Co4PtNi4 (I4/mmm) / PBEsol / density of states within about 0.4 eV of the Fermi energy: 1.086 states/eV per atom / spin polarization near EF: -53.86 % / largest on-site spin moment: 1.720 Bohr magnetons
tetragonal Sr2Rh2GeSi (P4mm) / r²SCAN-L / density of states within about 0.4 eV of the Fermi energy: 0.521 states/eV per atom